Q: What does r2SCAN+rVV10 give for a free-standing (-111) film of 3 cation layers cut from monoclinic (P21/c) ZrO2 (with 4 × (O replaced by 2 F) on each face per 44 Å² cell) (remark: not checked against measurements)?
A: The average bond length of surface F bonded to 1 cation is 1.88 angstrom, the average atoms-in-molecules (AIM) charge per surface F atom bonded to 1 cation is -0.64 e, the mean d(M–F_2c) at the surface is 2.16 angstrom, the Bader partial charge averaged over surface fluorine atoms bridging 2 cations is -0.73 e, the mean d(M–F_3c) at the surface is 2.25 angstrom and the Bader partial charge averaged over surface fluorine atoms bridging 3 cations is -0.79 e.

Task: estimate the r2SCAN+rVV10 result for a free-standing (111) film of 5 cation layers cut from monoclinic (P21/c) HfO2 (with 2 × (O replaced by 2 F) on each face per 49 Å² cell) (remark: not checked against measurements).
Answer: average bond length of surface F bonded to 1 cation 1.91 angstrom, average atoms-in-molecules (AIM) charge per surface F atom bonded to 1 cation -0.69 e, mean d(M–F_2c) at the surface 2.12 angstrom, Bader partial charge averaged over surface fluorine atoms bridging 2 cations -0.75 e, mean d(M–O_3c) at the surface 2.11 angstrom and Bader partial charge averaged over surface oxygen atoms bridging 3 cations -1.29 e

Q: What does r2SCAN+rVV10 give for an unsupported (-111) nanosheet comprising 5 cationic layers of m-Hf₀.₅Zr₀.₅O₂ (P21/c) (hafnium planes alternating with zirconium planes, each surface having 4 oxygen atom(s) per 44 Å² cell replaced with 2 fluorine atoms apiece) (remark: not checked against measurements)?
A: The mean bond length of F bound to 1 cation (at the face with the lower vacuum level) is 1.88 Å, the mean Bader charge of F bound to 1 cation (at the face with the lower vacuum level) is -0.65 e, the average bond length of 2-fold coordinated F at the surface with the lower vacuum level is 2.15 angstrom, the avg. F Bader charge (bound to 2 cations, lower-E_vac face) is -0.73 e, the average bond length of 3-fold coordinated F at the surface with the lower vacuum level is 2.24 angstrom and the avg. F Bader charge (bound to 3 cations, lower-E_vac face) is -0.78 e.